TlCrS2 in Cm
functional: PBE
formation energy from the elements: -0.58 eV atom⁻¹

SrBe2Ge2O7 in Pmn21, No. 31
functional: r2SCAN
D_calc: 4.41 g/cm^3
E_hull (compound itself excluded from the hull): 7 meV per atom
atomization energy per atom: 5.59 eV atom⁻¹

LiTa2S4 in P-6m2, No. 187
functional: r2SCAN
theoretical band-gap energy: 0.00 eV

SrAuP in P63/mmc
functional: HSEsol
D_calc: 7.81 g/cm^3
E_hull (compound itself excluded from the hull): -129 meV per atom

BeMnF4 in Cmcm, No. 63, double counting: following, kelvin: 600
functional: PBEsol+DMFT at 600 K, paramagnetic
paramagnetic DFT+DMFT gap: 7.2 eV
largest screened local moment along one axis from paramagnetic DMFT: 4.9 μB
maximum instantaneous local moment along a single axis (DMFT): 4.93 μB

Be4UN4 in I4/m
functional: the Hubbard-I limit (on PBEsol, with multiplets scaled as the lanthanides' are)
f-ion oxidation state (Hubbard-I): 4
valence-band-to-f charge-transfer energy in the Hubbard-I approximation: 1.2 eV

Pb3(CO3)2F2 in C2/m, No. 12
functional: r2SCAN+rVV10
net magnetization: 0.00 μB per atom

CaMgS2 in R-3m, No. 166
functional: r2SCAN+rVV10
net magnetization: 0.00 μB per atom